a collision-limit estimate on ωB97M(2)//PBE0-D3(BJ) gives the gas-phase reaction [Ca(acac)2]2 → 2 Ca(acac)2 (acac: acetylacetonato) (remark: not checked against measurements) a log10 of an upper bound on the high-pressure rate constant in s⁻¹ (200 °C) of -0.4, a log10 of an upper bound on the high-pressure rate constant in s⁻¹ (300 °C) of 3.0 and a log10 of an upper bound on the high-pressure rate constant in s⁻¹ (400 °C) of 5.4.